Calculated properties

PET-OMat-S (machine-learned potential) gives Ag-site Ni in chalcopyrite AgInSe2 (I-42d) (1 in 8) a substitution energy of 0.71 eV.